Simulation summary

Al3Au2Ga3Ir2 [No. 6]
functional: GGA-PBE
remark: doubtful: it includes the strain energy of another functional's geometry
energy of formation: -0.5 eV/atom

HfN4Si2 [No. 11]
functional: GGA-PBE
remark: doubtful: it includes the strain energy of another functional's geometry
energy of formation: -1.0 eV/atom

LuBiO3 [I4/mcm]
functional: MACE-MPA-0 (machine-learned potential)
energy of formation: -1.8 eV/atom

ScGaSe2Te [R3m]
functional: PBE+D3(BJ)
energy of formation: -0.9 eV/atom

C6SiSn5 [No. 157]
functional: r²SCAN
energy of formation: 0.5 eV/atom

Sc2AlN3 [C2/m]
functional: GGA-PBEsol
remark: doubtful: it includes the strain energy of another functional's geometry
energy of formation: -2.0 eV/atom

Br4Cs6O [No. 167]
functional: MACE-MPA-0 (machine-learned potential)
energy of formation: -1.7 eV/atom

HfMo4N6Zr [No. 156]
functional: WC
remark: doubtful: it includes the strain energy of another functional's geometry
energy of formation: -0.9 eV/atom